Calculated properties

SiO2 on the polar faces of 4H-SiC, Si atom (bonded to 4 C at 1.74 to 1.90 Å; 2.8 Å from the defect's centre; 3.7 Å into the 4H-SiC from the interface at the Si face (0001) of 4H-SiC) at a Si vacancy (charge +1; spin moment 1 μB; 5.8 Å into the 4H-SiC from the interface at the Si face (0001) of 4H-SiC) in a stack | PBEsol ΔSCF on HSE06 geometries (remark: atoms' shifts narrowly missed their lab check; one small model of the interface; the mean of any spin-split line; atoms move off their sites; the frozen core made Si's shifts 12% too large in test molecules) | EB(Si 2p, with defect) − EB(Si 2p, same atom without defect) 0.48 eV
SiO₂/Si(110), Si atom (bonded to 3 Si at 2.36 to 2.51 Å; 2.1 Å from the defect's centre; 8.9 Å into the Si from the interface) at a Si vacancy (charge 0; 8.6 Å into the Si from the interface) in a stack | PBEsol ΔSCF on HSE06 geometries (remark: atoms' shifts narrowly missed their lab check; one small model of the interface; the frozen core made Si's shifts 12% too large in test molecules) | Si 2p CLS vs. the average BE inside defect-free Si 0.04 eV | Si 2p core-level shift in the initial-state approximation, relative to the average for atoms inside the silicon in the absence of the defect 0.49 eV | final-state component of the Si 2p CLS (vs. defect-free Si interior average) -0.45 eV